| Crystal | System | Theory | Remark | Result |
|---|---|---|---|---|
| the transition state of the gas-phase reaction SiCl3(CH2CH2CH3) + cyclo[NHSiH2NHSiH2] → SiCl2(CH2CH2CH3)(cyclo[NSiH2NHSiH2]) + HCl | singlet path; second reactant: a molecular model of a silazane ring of two Si; surface modeled: silicon nitride | ωB97X-D3(BJ) | - | Si-Cl distance (breaking bond) 2.81 Å; Si-Cl Mayer bond order (breaking bond) 0.35; H-N distance (breaking bond) 1.08 Å; H-N Mayer bond order (breaking bond) 0.69; Si-N distance (forming bond) 1.80 Å; Si-N Mayer bond order (forming bond) 0.93 |
| amorphous phase of In-Ga-Zn-O with 1:1:2 cation stoichiometry | O atom (bonded to 1 In, 1 Ga and 2 Zn; 3.93 Å from the defect) at an O vacancy holding one H (charge +1; as H on metal; the missing O was bonded to 1 In, 1 Ga and 2 Zn; nearest metals Zn at 1.6 Å, In at 2.0 Å, Ga at 2.5 Å, Zn at 3.1 Å and Zn at 3.3 Å) | r²SCAN | such values missed their lab check; a learned potential made the glass; includes a lasting rearrangement of the glass | quadrupole coupling C_Q of ¹⁷O 2.52 MHz; field-gradient asymmetry η 0.84 |
| one Cr atom on free-standing monolayer 1H-MoTe2 with one Mo vacancy | - | RPBE on r²SCAN+rVV10 geometries | not checked against measurements; leaving the opening costs more | barrier to pass through the sheet from its deepest site 4.69 eV |
| Si solute at the Ir(111)∥BLG coincidence-lattice interface | substituting on the most compressed Ir site, one solute atom per 0.83 nm², matched at 13:16 surface cells, rotated by 13.9°, graphene strained by -0.5% and -0.5% | r²SCAN+rVV10 | not checked against measurements; an idealized interface, with no sites tried inside the graphene | segregation energy from a substitutional site in bulk Ir (negative if bound) -0.35 eV |
| β-Si3N4 | Si-site B complexed with interstitial H, net spin 0 μB at charge 0 and 1 μB at charge -1, in a metastable form at charge -1 | HISS | it has rearranged away from the named sites; one charge is never the lowest (negative U); such values missed their lab check | vertical photoionization energy (electron release from charge -1) 2.46 eV; vertical emission energy if radiative (hole capture at charge -1) 4.17 eV |
| Si vacancy with added 3 H near the interface of SiO2 on Si(001) (model 3) | 3.4 Å into the Si from interface 1 | HSE | one site in one model | net spin moment (charge state +1) 0.00 μB |
| the reaction Ti(CH3CH(CH3)O)2* → Ti(CH3CH(CH3)O)* + CH3CH(CH3)O* on Si-terminated C49-TiSi2(021) (axes a < c < b) | - | optB88-vdW//rev-vdW-DF2 | the same calculation in rev-vdW-DF2 missed its lab check; the surface itself rearranges | activation barrier from the adsorbed reactant 0.59 eV |
| reaction SiCl2(NH2)2(g) → SiCl(NH2)2(g) + Cl(g) | - | ωB97M-V//ωB97X-D3(BJ) | not checked against measurements | bond dissociation energy at 0 K 5.04 eV |